Relaxed structures from a DFT study of Ti substituting for Sc at the coincidence interface of Al3Sc(111) with Ti-terminated TiN(111)

They can include metastable forms and reference structures, such as a clean host or a free molecule. Learned potentials proposed many of the starting structures, and made any amorphous part.

A periodic cell (Al54N36Sc17Ti49), relaxed in r2SCAN with the first 36 atoms held:
156
Lattice="8.6688 5.0049 0 -8.6688 5.0049 0 0 0 23.9776" pbc="T T T"
N -1.446 0.846 19.349
N 1.444 0.838 19.344
N -2.883 3.336 19.349
N -0.008 3.336 19.349
N 2.896 3.336 19.349
N 5.771 3.336 19.349
N -1.446 5.843 19.344
N 4.334 5.843 19.344
N -4.335 5.851 19.349
N 1.444 5.851 19.349
N 0.007 8.341 19.349
N 2.882 8.341 19.349
Ti 0.006 0.008 20.512
Ti 1.444 2.498 20.512
Ti -5.787 5.013 20.512
Ti -2.884 5.012 20.512
Ti -0.008 5.012 20.512
Ti 2.896 5.012 20.512
Ti 5.772 5.012 20.512
Ti -1.446 7.503 20.512
Ti 4.334 7.503 20.512
Ti -1.446 2.506 20.576
Ti 4.334 2.506 20.576
Ti 1.444 7.511 20.576
Al 0.046 1.645 22.808
Al 2.842 1.645 22.808
Al -7.225 4.228 22.808
Al -1.446 4.228 22.808
Al 4.334 4.228 22.808
Al -2.844 6.65 22.808
Al -0.047 6.65 22.808
Al 5.732 6.65 22.808
Al 2.936 6.65 22.808
Sc -4.335 4.174 23
Sc 1.444 4.174 23
Sc 7.223 4.174 23
Al 0.017 0.014 1.305
Sc -1.444 2.506 1.292
Al 1.445 2.483 1.304
Sc 4.334 2.505 1.291
Al -5.796 5.019 1.305
Al -2.873 5.02 1.304
Al -0.017 5.019 1.305
Al 2.907 5.019 1.304
Al 5.762 5.019 1.305
Al -1.445 7.488 1.303
Sc 1.445 7.511 1.291
Al 4.334 7.488 1.303
Al -1.446 0.843 3.684
Sc 1.444 0.839 3.667
Al -5.784 3.339 3.684
Al -2.888 3.34 3.683
Al -0.004 3.34 3.685
Al 2.892 3.34 3.684
Al 5.775 3.34 3.684
Al -4.336 5.848 3.684
Sc -1.446 5.843 3.661
Al 1.444 5.847 3.683
Sc 4.334 5.844 3.661
Al 0.002 8.344 3.684
Al -2.888 1.679 6.041
Al -1.449 4.172 6.042
Al 4.335 4.172 6.042
Al -2.895 6.684 6.042
Al 0.004 6.679 6.041
Al 2.882 6.68 6.042
Al -0.003 1.675 6.053
Al 2.889 1.675 6.053
Al -7.226 4.175 6.054
Sc -4.344 4.182 6.072
Sc 1.443 4.169 6.073
Sc 7.229 4.181 6.072
Al -4.342 2.538 8.419
Sc -1.452 2.512 8.428
Sc 4.336 2.512 8.428
Al -2.917 5.002 8.418
Al 0.018 4.995 8.418
Al 2.866 4.994 8.418
Al 5.801 5.002 8.417
Al -1.443 7.543 8.419
Sc 1.442 7.509 8.428
Al -0.001 0.007 8.453
Al 1.443 2.511 8.454
Al -5.784 5.013 8.452
Ti 1.443 0.841 10.688
Sc -1.447 5.846 10.684
Sc 4.332 5.846 10.684
Al 0.05 3.333 10.873
Al 2.836 3.333 10.872
Al -5.764 3.393 10.873
Al -2.948 3.375 10.874
Al 5.834 3.376 10.875
Al -4.372 5.806 10.872
Al 1.442 5.781 10.874
Al 7.256 5.806 10.872
Al -0.019 8.397 10.872
Ti 0.006 0.009 13.143
Ti -1.456 2.513 13.106
Ti 1.444 2.499 13.143
Ti 4.343 2.513 13.105
Ti -5.788 5.014 13.144
Ti 1.443 7.501 13.106
Ti -4.346 2.521 13.166
Ti -2.907 5.013 13.166
Ti 0.005 4.994 13.166
Ti 2.882 4.995 13.166
Ti 5.795 5.012 13.166
Ti -1.435 7.526 13.166
N -2.887 1.68 14.329
N -0.009 1.677 14.322
N 2.896 1.678 14.322
N -4.34 4.178 14.332
N -1.45 4.168 14.328
N 1.444 4.17 14.332
N 4.337 4.168 14.328
N 7.228 4.178 14.332
N -2.895 6.685 14.329
N 0.007 6.678 14.329
N 2.88 6.678 14.329
N 1.444 9.171 14.321
Ti -1.444 0.836 15.559
Ti 1.444 0.838 15.551
Ti -5.779 3.343 15.559
Ti -2.893 3.342 15.562
Ti 0.002 3.34 15.559
Ti 2.886 3.34 15.56
Ti 5.782 3.342 15.561
Ti -4.336 5.841 15.559
Ti -1.445 5.842 15.557
Ti 1.444 5.84 15.561
Ti 4.334 5.843 15.557
Ti -0.002 8.348 15.56
N 0 0.005 16.836
N -4.337 2.507 16.838
N -1.446 2.507 16.837
N 1.444 2.506 16.836
N 4.334 2.507 16.837
N -5.781 5.01 16.836
N -2.892 5.01 16.838
N -0.001 5.008 16.838
N 2.889 5.008 16.838
N 5.78 5.01 16.838
N -1.444 7.512 16.838
N 1.444 7.511 16.837
Ti -2.893 1.672 18.116
Ti 0.001 1.672 18.114
Ti 2.886 1.671 18.115
Ti -7.225 4.177 18.115
Ti -4.336 4.176 18.119
Ti -1.447 4.177 18.116
Ti 1.444 4.175 18.119
Ti 4.333 4.177 18.116
Ti 7.223 4.176 18.119
Ti -2.889 6.677 18.115
Ti -0.003 6.676 18.116
Ti 2.89 6.676 18.115

A periodic cell (Al54N36Sc17Ti49), relaxed in r2SCAN with the first 36 atoms held:
156
Lattice="8.6688 5.0049 0 -8.6688 5.0049 0 0 0 23.9776" pbc="T T T"
N -1.446 0.846 19.349
N 1.444 0.838 19.344
N -2.883 3.336 19.349
N -0.008 3.336 19.349
N 2.896 3.336 19.349
N 5.771 3.336 19.349
N -1.446 5.843 19.344
N 4.334 5.843 19.344
N -4.335 5.851 19.349
N 1.444 5.851 19.349
N 0.007 8.341 19.349
N 2.882 8.341 19.349
Ti 0.006 0.008 20.512
Ti 1.444 2.498 20.512
Ti -5.787 5.013 20.512
Ti -2.884 5.012 20.512
Ti -0.008 5.012 20.512
Ti 2.896 5.012 20.512
Ti 5.772 5.012 20.512
Ti -1.446 7.503 20.512
Ti 4.334 7.503 20.512
Ti -1.446 2.506 20.576
Ti 4.334 2.506 20.576
Ti 1.444 7.511 20.576
Al 0.046 1.645 22.808
Al 2.842 1.645 22.808
Al -7.225 4.228 22.808
Al -1.446 4.228 22.808
Al 4.334 4.228 22.808
Al -2.844 6.65 22.808
Al -0.047 6.65 22.808
Al 5.732 6.65 22.808
Al 2.936 6.65 22.808
Sc -4.335 4.174 23
Sc 1.444 4.174 23
Sc 7.223 4.174 23
Al 0.018 0.015 1.303
Sc -1.445 2.506 1.292
Al 1.444 2.483 1.303
Sc 4.334 2.506 1.29
Al -5.798 5.019 1.304
Al -2.872 5.021 1.303
Al -0.018 5.02 1.304
Al 2.907 5.02 1.304
Al 5.761 5.019 1.304
Al -1.445 7.488 1.304
Sc 1.445 7.511 1.29
Al 4.334 7.487 1.303
Al -1.446 0.849 3.685
Sc 1.438 0.842 3.667
Al -5.786 3.341 3.679
Al -2.882 3.337 3.685
Al -0.01 3.337 3.685
Al 2.894 3.34 3.679
Al 5.774 3.338 3.68
Al -4.337 5.849 3.679
Sc -1.446 5.838 3.667
Al 1.445 5.849 3.679
Sc 4.338 5.847 3.667
Al 0.003 8.343 3.679
Al 2.887 1.676 6.044
Al -7.228 4.177 6.045
Al 4.335 4.178 6.045
Al -2.892 6.678 6.045
Al -0.001 6.677 6.044
Al 2.888 6.681 6.044
Al -2.871 1.687 6.066
Al -0.024 1.687 6.066
Sc -4.342 4.18 6.053
Al -1.446 4.154 6.067
Sc 1.448 4.181 6.053
Sc 7.222 4.171 6.053
Al -0.039 0.028 8.403
Al -4.299 2.531 8.403
Ti -1.448 2.509 8.392
Al 1.405 2.532 8.404
Sc 4.331 2.51 8.426
Al -5.759 4.998 8.406
Al -2.89 4.969 8.403
Al -0.004 4.97 8.403
Al 2.864 4.998 8.406
Al 5.813 5.034 8.403
Al -1.447 7.543 8.407
Sc 1.442 7.514 8.425
Sc -7.215 5.84 10.677
Sc 4.322 5.839 10.677
Sc -1.447 5.858 10.677
Al -2.906 3.351 10.845
Al 0.013 3.351 10.845
Al 7.222 5.829 10.844
Al -5.723 3.371 10.865
Al 2.829 3.371 10.863
Al 5.831 3.38 10.864
Al -4.332 5.781 10.863
Al 1.438 5.781 10.863
Al -0.055 8.385 10.864
Ti -1.446 2.508 13.117
Ti 4.333 2.508 13.092
Ti 1.443 7.513 13.093
Ti -4.333 2.516 13.159
Ti 1.442 2.516 13.159
Ti -5.774 5.006 13.167
Ti -2.897 5.004 13.158
Ti 0.005 5.004 13.159
Ti 2.882 5.006 13.166
Ti 5.786 5.008 13.159
Ti 8.66 5.008 13.159
Ti -1.446 7.52 13.166
N -2.885 1.676 14.328
N -0.007 1.676 14.328
N 2.895 1.678 14.325
N -4.334 4.175 14.332
N -1.446 4.169 14.328
N 1.443 4.175 14.332
N 4.335 4.168 14.325
N 7.223 4.176 14.332
N -2.898 6.681 14.326
N 0.006 6.681 14.326
N 2.882 6.683 14.326
N 1.442 9.172 14.325
Ti -1.445 0.834 15.561
Ti 1.442 0.839 15.555
Ti -5.778 3.341 15.558
Ti -2.894 3.342 15.562
Ti 0.003 3.343 15.561
Ti 2.887 3.341 15.559
Ti 5.78 3.342 15.558
Ti -4.334 5.842 15.558
Ti -1.445 5.84 15.555
Ti 1.444 5.842 15.558
Ti 4.336 5.844 15.555
Ti -0.002 8.347 15.559
N -0.001 0.004 16.838
N -4.336 2.507 16.838
N -1.446 2.507 16.838
N 1.445 2.507 16.838
N 4.334 2.507 16.837
N -5.78 5.009 16.837
N -2.891 5.01 16.838
N -0.001 5.01 16.838
N 2.889 5.009 16.837
N 5.778 5.009 16.838
N -1.446 7.512 16.837
N 1.444 7.511 16.837
Ti -2.893 1.671 18.116
Ti 0.001 1.671 18.116
Ti 2.886 1.671 18.116
Ti -7.225 4.177 18.116
Ti -4.335 4.175 18.119
Ti -1.446 4.178 18.117
Ti 1.443 4.175 18.119
Ti 4.333 4.177 18.116
Ti 7.223 4.176 18.119
Ti -2.889 6.677 18.115
Ti -0.003 6.676 18.116
Ti 2.891 6.677 18.115

A slab (Al54N36Sc17Ti49, net moment 7.5 μB), relaxed in r2SCAN with the first 36 atoms held:
156
Lattice="8.6688 5.0049 0 -8.6688 5.0049 0 0 0 34.71" pbc="T T F"
N -1.446 0.846 12.681
N 1.444 0.838 12.676
N -2.883 3.336 12.681
N -0.008 3.336 12.681
N 2.896 3.336 12.681
N 5.771 3.336 12.681
N -1.446 5.843 12.676
N 4.333 5.843 12.676
N -4.336 5.851 12.681
N 1.444 5.851 12.681
N 0.006 8.341 12.681
N 2.881 8.341 12.681
Ti 0.006 0.007 13.844
Ti 1.444 2.498 13.844
Ti -5.787 5.012 13.844
Ti -2.884 5.012 13.844
Ti -0.008 5.012 13.844
Ti 2.895 5.012 13.844
Ti 5.772 5.012 13.844
Ti -1.446 7.503 13.844
Ti 4.333 7.503 13.844
Ti -1.446 2.506 13.908
Ti 4.334 2.506 13.908
Ti 1.444 7.511 13.908
Al 0.046 1.645 16.14
Al 2.842 1.645 16.14
Al -7.225 4.228 16.14
Al -1.446 4.228 16.14
Al 4.334 4.228 16.14
Al -2.844 6.65 16.14
Al -0.048 6.65 16.14
Al 5.732 6.65 16.14
Al 2.935 6.65 16.14
Sc -4.336 4.174 16.332
Sc 1.444 4.174 16.332
Sc 7.223 4.174 16.332
Ti 0 0.002 6.5
Ti -4.335 2.505 6.5
Ti -1.445 2.505 6.501
Ti 1.445 2.505 6.5
Ti 4.334 2.505 6.501
Ti -5.779 5.007 6.5
Ti -2.89 5.007 6.5
Ti 0 5.007 6.5
Ti 2.889 5.007 6.5
Ti 5.779 5.007 6.5
Ti -1.445 7.51 6.5
Ti 1.445 7.51 6.501
N -2.89 1.672 7.663
N -0.001 1.672 7.663
N 2.889 1.672 7.663
N -7.225 4.174 7.663
N -4.335 4.174 7.662
N -1.446 4.174 7.663
N 1.444 4.174 7.662
N 4.334 4.174 7.663
N 7.223 4.174 7.662
N -2.89 6.676 7.663
N -0.001 6.677 7.663
N 2.889 6.676 7.663
Ti -1.446 0.837 8.893
Ti 1.444 0.837 8.891
Ti -5.78 3.34 8.893
Ti -2.891 3.34 8.894
Ti 0 3.34 8.893
Ti 2.889 3.34 8.894
Ti 5.779 3.34 8.893
Ti -4.335 5.842 8.894
Ti -1.446 5.842 8.891
Ti 1.444 5.842 8.893
Ti 4.334 5.842 8.891
Ti -0.001 8.345 8.894
N -0.002 0.003 10.173
N -4.335 2.507 10.173
N -1.446 2.506 10.175
N 1.444 2.507 10.173
N 4.334 2.506 10.175
N -5.779 5.008 10.173
N -2.891 5.008 10.173
N 0 5.008 10.173
N 2.888 5.008 10.173
N 5.779 5.008 10.173
N -1.446 7.512 10.173
N 1.444 7.511 10.175
Ti -2.892 1.671 11.452
Ti 0 1.671 11.452
Ti 2.887 1.671 11.452
Ti -7.225 4.176 11.452
Ti -4.336 4.175 11.453
Ti -1.446 4.176 11.452
Ti 1.444 4.175 11.453
Ti 4.333 4.176 11.452
Ti 7.223 4.175 11.453
Ti -2.89 6.676 11.452
Ti -0.002 6.676 11.452
Ti 2.89 6.676 11.451
Al 0.015 0.017 18.609
Sc -1.446 2.507 18.592
Al 1.443 2.485 18.608
Sc 4.333 2.507 18.592
Al -5.797 5.02 18.61
Al -2.874 5.022 18.609
Al -0.019 5.021 18.61
Al 2.905 5.022 18.609
Al 5.761 5.021 18.61
Al -1.447 7.489 18.608
Sc 1.443 7.512 18.592
Al 4.332 7.489 18.608
Al -1.449 0.846 20.984
Sc 1.442 0.842 20.961
Al -5.786 3.341 20.986
Al -2.89 3.343 20.986
Al -0.007 3.343 20.985
Al 2.889 3.343 20.985
Al 5.772 3.342 20.987
Sc -1.448 5.846 20.962
Sc 4.331 5.846 20.962
Al -4.336 5.851 20.984
Al 1.442 5.851 20.986
Al -0.001 8.347 20.985
Al -2.898 1.68 23.346
Al -0.01 1.681 23.338
Al 2.891 1.682 23.338
Al -7.229 4.176 23.341
Al -1.453 4.184 23.348
Al 4.332 4.184 23.347
Al -2.89 6.686 23.346
Al -0.005 6.68 23.346
Al 2.885 6.68 23.346
Sc -4.343 4.184 23.36
Sc 1.439 4.178 23.361
Sc 7.222 4.184 23.361
Al -4.343 2.546 25.75
Sc -1.456 2.518 25.689
Al 1.438 2.538 25.734
Sc 4.331 2.519 25.689
Al -5.769 5.008 25.737
Al 8.645 5.008 25.736
Sc 1.438 7.516 25.688
Al -1.45 7.552 25.75
Al -2.922 5.004 25.754
Al 0.016 5.003 25.753
Al 2.859 5.003 25.752
Al 5.796 5.005 25.752
Ti 1.435 0.855 27.832
Sc -1.455 5.859 28.036
Sc 4.326 5.86 28.036
Al -1.389 0.832 28.206
Al 0.043 3.31 28.204
Al 2.828 3.31 28.2
Al -5.801 3.423 28.21
Al -2.941 3.379 28.202
Al 5.811 3.379 28.204
Al -4.407 5.836 28.208
Al 1.437 5.812 28.201
Al 0.003 8.428 28.203

A slab (Al54N36Sc17Ti49, net moment 7.5 μB), relaxed in r2SCAN with the first 36 atoms held:
156
Lattice="8.6688 5.0049 0 -8.6688 5.0049 0 0 0 34.71" pbc="T T F"
N -1.446 0.846 12.681
N 1.444 0.838 12.676
N -2.883 3.336 12.681
N -0.008 3.336 12.681
N 2.896 3.336 12.681
N 5.771 3.336 12.681
N -1.446 5.843 12.676
N 4.333 5.843 12.676
N -4.336 5.851 12.681
N 1.444 5.851 12.681
N 0.006 8.341 12.681
N 2.881 8.341 12.681
Ti 0.006 0.007 13.844
Ti 1.444 2.498 13.844
Ti -5.787 5.012 13.844
Ti -2.884 5.012 13.844
Ti -0.008 5.012 13.844
Ti 2.895 5.012 13.844
Ti 5.772 5.012 13.844
Ti -1.446 7.503 13.844
Ti 4.333 7.503 13.844
Ti -1.446 2.506 13.908
Ti 4.334 2.506 13.908
Ti 1.444 7.511 13.908
Al 0.046 1.645 16.14
Al 2.842 1.645 16.14
Al -7.225 4.228 16.14
Al -1.446 4.228 16.14
Al 4.334 4.228 16.14
Al -2.844 6.65 16.14
Al -0.048 6.65 16.14
Al 5.732 6.65 16.14
Al 2.935 6.65 16.14
Sc -4.336 4.174 16.332
Sc 1.444 4.174 16.332
Sc 7.223 4.174 16.332
Ti 0 0.002 6.499
Ti -4.335 2.505 6.499
Ti -1.445 2.505 6.501
Ti 1.445 2.505 6.499
Ti 4.334 2.505 6.501
Ti -5.78 5.007 6.499
Ti -2.89 5.007 6.499
Ti 0 5.007 6.499
Ti 2.889 5.007 6.499
Ti 5.779 5.007 6.499
Ti -1.445 7.51 6.499
Ti 1.445 7.51 6.501
N -2.89 1.672 7.662
N -0.001 1.672 7.662
N 2.889 1.672 7.662
N -7.225 4.174 7.662
N -4.335 4.174 7.662
N -1.446 4.174 7.662
N 1.444 4.174 7.662
N 4.334 4.174 7.662
N 7.223 4.174 7.662
N -2.89 6.677 7.662
N -0.001 6.677 7.662
N 2.889 6.676 7.662
Ti -1.446 0.837 8.893
Ti 1.444 0.837 8.89
Ti -5.78 3.34 8.893
Ti -2.891 3.34 8.893
Ti 0 3.34 8.893
Ti 2.888 3.34 8.893
Ti 5.779 3.34 8.893
Ti -4.335 5.842 8.893
Ti -1.446 5.842 8.89
Ti 1.444 5.842 8.893
Ti 4.334 5.842 8.89
Ti -0.001 8.345 8.893
N -0.002 0.003 10.173
N -4.335 2.507 10.173
N -1.446 2.506 10.175
N 1.444 2.507 10.173
N 4.334 2.506 10.175
N -5.779 5.008 10.173
N -2.891 5.008 10.173
N 0 5.008 10.173
N 2.888 5.008 10.173
N 5.779 5.008 10.173
N -1.446 7.512 10.173
N 1.444 7.511 10.175
Ti -2.892 1.671 11.452
Ti 0 1.671 11.452
Ti 2.887 1.671 11.452
Ti -7.225 4.176 11.452
Ti -4.336 4.175 11.453
Ti -1.446 4.176 11.451
Ti 1.444 4.175 11.453
Ti 4.333 4.176 11.452
Ti 7.223 4.175 11.453
Ti -2.889 6.676 11.452
Ti -0.002 6.676 11.452
Ti 2.89 6.676 11.451
Al 0.017 0.017 18.61
Sc -1.446 2.507 18.588
Al 1.443 2.483 18.608
Sc 4.333 2.507 18.59
Al -5.799 5.021 18.611
Al -2.873 5.022 18.609
Al -0.019 5.021 18.611
Al 2.906 5.022 18.61
Al 5.76 5.021 18.611
Al -1.447 7.489 18.609
Sc 1.443 7.512 18.59
Al 4.332 7.488 18.608
Sc 1.438 0.845 20.97
Al -1.448 0.851 20.98
Al -5.788 3.343 20.981
Al -2.886 3.341 20.981
Al -0.011 3.34 20.982
Al 2.89 3.344 20.98
Al 5.772 3.341 20.981
Sc -1.448 5.843 20.97
Sc 4.335 5.85 20.97
Al -4.339 5.853 20.98
Al 1.443 5.852 20.98
Al -0.001 8.347 20.98
Al 2.883 1.679 23.346
Al -7.231 4.185 23.348
Sc -4.341 4.184 23.342
Sc 1.442 4.184 23.342
Al 4.331 4.186 23.348
Sc 7.219 4.179 23.342
Al -2.891 6.682 23.348
Al -0.007 6.681 23.347
Al 2.888 6.683 23.346
Al -2.876 1.688 23.353
Al -0.022 1.689 23.353
Al -1.449 4.163 23.356
Ti -1.452 2.515 25.57
Al -0.053 0.038 25.735
Al -4.295 2.544 25.731
Al 1.393 2.545 25.732
Sc 4.327 2.517 25.676
Al -5.753 5 25.741
Al -2.893 4.966 25.734
Al -0.009 4.967 25.734
Al 2.85 5 25.741
Al 5.818 5.044 25.734
Sc 1.438 7.522 25.675
Al -1.451 7.56 25.739
Sc 1.444 0.849 28.026
Sc -1.453 5.868 28.028
Sc 4.318 5.854 28.026
Al -1.452 0.888 28.132
Al -2.866 3.336 28.133
Al -0.038 3.336 28.137
Al -5.748 3.372 28.172
Al 2.84 3.374 28.166
Al 5.806 3.38 28.168
Al -4.337 5.815 28.169
Al 1.432 5.818 28.169
Al -0.042 8.384 28.165

A slab (Al54N36Sc17Ti49, net moment 7.6 μB), relaxed in r2SCAN with the first 36 atoms held:
156
Lattice="8.6688 5.0049 0 -8.6688 5.0049 0 0 0 34.71" pbc="T T F"
N -1.446 0.846 12.681
N 1.444 0.838 12.676
N -2.883 3.336 12.681
N -0.008 3.336 12.681
N 2.896 3.336 12.681
N 5.771 3.336 12.681
N -1.446 5.843 12.676
N 4.333 5.843 12.676
N -4.336 5.851 12.681
N 1.444 5.851 12.681
N 0.006 8.341 12.681
N 2.881 8.341 12.681
Ti 0.006 0.007 13.844
Ti 1.444 2.498 13.844
Ti -5.787 5.012 13.844
Ti -2.884 5.012 13.844
Ti -0.008 5.012 13.844
Ti 2.895 5.012 13.844
Ti 5.772 5.012 13.844
Ti -1.446 7.503 13.844
Ti 4.333 7.503 13.844
Ti -1.446 2.506 13.908
Ti 4.334 2.506 13.908
Ti 1.444 7.511 13.908
Al 0.046 1.645 16.14
Al 2.842 1.645 16.14
Al -7.225 4.228 16.14
Al -1.446 4.228 16.14
Al 4.334 4.228 16.14
Al -2.844 6.65 16.14
Al -0.048 6.65 16.14
Al 5.732 6.65 16.14
Al 2.935 6.65 16.14
Sc -4.336 4.174 16.332
Sc 1.444 4.174 16.332
Sc 7.223 4.174 16.332
Ti 1.44 0.841 4.42
Ti 0.022 0.016 6.528
Ti -4.332 2.513 6.488
Ti -1.415 2.487 6.48
Ti 1.444 2.479 6.529
Ti 4.304 2.487 6.48
Ti -5.802 5.02 6.527
Ti -2.896 5.001 6.488
Ti 0.009 5.006 6.488
Ti 2.88 5.005 6.487
Ti 5.785 5.001 6.488
Ti -1.448 7.519 6.487
Ti 1.444 7.545 6.48
N -2.887 1.671 7.645
N -1.443 4.172 7.645
N 4.331 4.171 7.645
N -2.894 6.675 7.645
N 0 6.68 7.645
N 2.888 6.68 7.645
N -0.002 1.672 7.698
N 2.889 1.672 7.698
N -7.225 4.173 7.697
N -4.321 4.166 7.664
N 1.444 4.191 7.665
N 7.209 4.166 7.665
Ti 1.444 0.837 8.931
Ti -5.768 3.335 8.894
Ti -2.88 3.334 8.886
Ti 5.769 3.334 8.886
Ti 0.001 3.352 8.895
Ti 2.887 3.352 8.895
Ti -4.325 5.834 8.894
Ti -1.446 5.842 8.874
Ti 4.334 5.842 8.874
Ti 7.213 5.834 8.895
Ti 1.444 5.853 8.886
Ti -0.013 8.34 8.895
N -4.33 2.504 10.17
N -1.442 2.504 10.174
N 1.444 2.513 10.181
N 4.33 2.504 10.174
N -5.774 5.005 10.181
N -2.886 5.005 10.17
N 0.001 5.014 10.17
N 2.887 5.014 10.17
N 5.774 5.004 10.17
N 8.662 5.005 10.181
N -1.451 7.509 10.17
N 1.444 7.515 10.174
Ti -2.893 1.671 11.449
Ti -1.446 4.177 11.449
Ti 4.334 4.177 11.449
Ti -2.888 6.676 11.45
Ti -0.003 6.675 11.45
Ti 2.89 6.675 11.449
Ti -0.001 1.672 11.454
Ti 2.889 1.672 11.454
Ti -7.225 4.174 11.454
Ti -4.335 4.174 11.451
Ti 1.444 4.175 11.451
Ti 7.223 4.174 11.451
Al 0.017 0.017 18.611
Sc -1.446 2.507 18.591
Al 1.443 2.483 18.61
Sc 4.333 2.507 18.591
Al -5.798 5.021 18.612
Al -2.873 5.022 18.609
Al -0.019 5.021 18.61
Al 2.906 5.022 18.609
Al 5.761 5.02 18.611
Al -1.446 7.488 18.607
Sc 1.443 7.512 18.591
Al 4.332 7.488 18.608
Al -1.447 0.846 20.984
Sc 1.442 0.841 20.971
Al -5.786 3.342 20.985
Al -2.891 3.343 20.981
Al -0.005 3.341 20.984
Al 2.888 3.342 20.983
Al 5.773 3.343 20.982
Sc -1.448 5.846 20.966
Sc 4.332 5.846 20.965
Al -4.338 5.851 20.984
Al 1.443 5.851 20.981
Al -0.001 8.348 20.983
Al -2.889 1.675 23.335
Al -1.444 4.178 23.337
Al 4.325 4.179 23.336
Al -2.898 6.679 23.338
Al -0.006 6.688 23.337
Al 2.887 6.688 23.336
Al -0.002 1.677 23.351
Al 2.885 1.676 23.35
Al -7.228 4.182 23.351
Sc -4.344 4.185 23.36
Sc 1.44 4.174 23.363
Sc 7.225 4.184 23.362
Al -4.347 2.546 25.734
Sc -1.463 2.522 25.664
Sc 4.338 2.523 25.665
Al -2.926 5.008 25.739
Al 0.013 5 25.737
Al 2.861 4.998 25.736
Al 5.799 5.009 25.736
Sc 1.438 7.507 25.665
Al -1.447 7.551 25.735
Al -5.811 5.032 25.849
Al 0.018 0.027 25.854
Al 1.439 2.486 25.854
Sc -1.455 5.858 28.03
Sc 4.325 5.858 28.027
Al -5.701 3.361 28.087
Al 0.033 3.425 28.094
Al 2.838 3.427 28.091
Al -4.306 5.78 28.091
Al 7.175 5.781 28.09
Al -0.098 8.361 28.091
Al -2.89 3.35 28.198
Al 5.76 3.351 28.2
Al 1.436 5.868 28.198

A slab (Al54N36Sc17Ti49, net moment 3.5 μB), relaxed in r2SCAN with the first 36 atoms held:
156
Lattice="8.6688 5.0049 0 -8.6688 5.0049 0 0 0 34.71" pbc="T T F"
N -1.446 0.846 12.681
N 1.444 0.838 12.676
N -2.883 3.336 12.681
N -0.008 3.336 12.681
N 2.896 3.336 12.681
N 5.771 3.336 12.681
N -1.446 5.843 12.676
N 4.333 5.843 12.676
N -4.336 5.851 12.681
N 1.444 5.851 12.681
N 0.006 8.341 12.681
N 2.881 8.341 12.681
Ti 0.006 0.007 13.844
Ti 1.444 2.498 13.844
Ti -5.787 5.012 13.844
Ti -2.884 5.012 13.844
Ti -0.008 5.012 13.844
Ti 2.895 5.012 13.844
Ti 5.772 5.012 13.844
Ti -1.446 7.503 13.844
Ti 4.333 7.503 13.844
Ti -1.446 2.506 13.908
Ti 4.334 2.506 13.908
Ti 1.444 7.511 13.908
Al 0.046 1.645 16.14
Al 2.842 1.645 16.14
Al -7.225 4.228 16.14
Al -1.446 4.228 16.14
Al 4.334 4.228 16.14
Al -2.844 6.65 16.14
Al -0.048 6.65 16.14
Al 5.732 6.65 16.14
Al 2.935 6.65 16.14
Sc -4.336 4.174 16.332
Sc 1.444 4.174 16.332
Sc 7.223 4.174 16.332
Ti 1.442 0.842 4.424
Ti 0.02 0.015 6.534
Ti -4.332 2.514 6.484
Ti -1.41 2.484 6.477
Ti 1.445 2.481 6.535
Ti 4.298 2.484 6.478
Ti -5.801 5.019 6.534
Ti -2.896 5 6.485
Ti 0.01 5.005 6.484
Ti 2.879 5.005 6.484
Ti 5.785 5 6.484
Ti -1.449 7.519 6.484
Ti 1.444 7.551 6.478
N -2.886 1.67 7.642
N -1.443 4.171 7.642
N 4.331 4.171 7.642
N -2.894 6.675 7.642
N 0 6.68 7.642
N 2.888 6.68 7.642
N -0.001 1.671 7.701
N 2.889 1.671 7.701
N -7.225 4.174 7.701
N -4.321 4.165 7.663
N 1.444 4.191 7.663
N 7.208 4.165 7.663
Ti 1.444 0.837 8.933
Ti -5.768 3.335 8.896
Ti -2.881 3.334 8.884
Ti 5.769 3.334 8.884
Ti 0.001 3.353 8.896
Ti 2.887 3.353 8.896
Ti -4.325 5.834 8.896
Ti -1.446 5.842 8.873
Ti 4.334 5.842 8.872
Ti 7.213 5.834 8.896
Ti 1.444 5.853 8.884
Ti -0.013 8.34 8.896
N -4.33 2.504 10.17
N -1.442 2.504 10.174
N 1.444 2.513 10.181
N 4.33 2.504 10.174
N -5.774 5.005 10.181
N -2.886 5.004 10.17
N 0.001 5.014 10.17
N 2.887 5.014 10.17
N 5.774 5.004 10.17
N 8.662 5.004 10.181
N -1.452 7.509 10.17
N 1.444 7.515 10.174
Ti -2.893 1.671 11.449
Ti -1.447 4.177 11.449
Ti 4.334 4.177 11.449
Ti -2.888 6.676 11.449
Ti -0.003 6.675 11.449
Ti 2.89 6.675 11.449
Ti -0.001 1.672 11.455
Ti 2.889 1.672 11.455
Ti -7.225 4.174 11.455
Ti -4.335 4.174 11.452
Ti 1.444 4.175 11.452
Ti 7.222 4.174 11.452
Al 0.017 0.017 18.611
Sc -1.445 2.507 18.591
Al 1.443 2.483 18.61
Sc 4.333 2.507 18.591
Al -5.798 5.021 18.612
Al -2.873 5.021 18.609
Al -0.018 5.021 18.611
Al 2.906 5.022 18.609
Al 5.761 5.02 18.611
Al -1.446 7.488 18.607
Sc 1.443 7.512 18.591
Al 4.332 7.488 18.608
Al -1.447 0.846 20.984
Sc 1.442 0.841 20.971
Al -5.786 3.342 20.985
Al -2.891 3.343 20.981
Al -0.005 3.341 20.984
Al 2.889 3.342 20.983
Al 5.773 3.343 20.982
Sc -1.448 5.846 20.966
Sc 4.332 5.846 20.965
Al -4.338 5.851 20.984
Al 1.443 5.851 20.981
Al -0.001 8.348 20.983
Al -2.889 1.675 23.335
Al -1.444 4.178 23.337
Al 4.326 4.179 23.336
Al -2.897 6.679 23.338
Al -0.006 6.688 23.337
Al 2.887 6.688 23.336
Al -0.002 1.677 23.351
Al 2.885 1.676 23.35
Al -7.228 4.182 23.351
Sc -4.344 4.185 23.361
Sc 1.44 4.174 23.363
Sc 7.225 4.184 23.362
Al -4.347 2.545 25.733
Sc -1.463 2.522 25.665
Sc 4.338 2.523 25.665
Al -2.925 5.008 25.739
Al 0.013 5 25.737
Al 2.862 4.999 25.736
Al 5.799 5.01 25.735
Sc 1.438 7.507 25.665
Al -1.447 7.551 25.735
Al -5.811 5.032 25.849
Al 0.018 0.027 25.854
Al 1.439 2.487 25.854
Sc -1.454 5.858 28.03
Sc 4.325 5.858 28.028
Al -5.699 3.36 28.086
Al 0.033 3.426 28.094
Al 2.836 3.428 28.09
Al -4.305 5.778 28.09
Al 7.175 5.781 28.09
Al -0.099 8.362 28.09
Al -2.888 3.349 28.2
Al 5.759 3.35 28.202
Al 1.436 5.87 28.201
